Simulation summary

## RbNTeO₃F₄ [P-1], (010) facet, F termination above F and O
DFT-r2SCAN results
surface energy σ: 0.11 J m-2

## CuAl₀.₂₅B₀.₇₅Se₂ [I-42d], random-alloy phase
DFT-r2SCAN results
atomic volume: 18.0 A^3/atom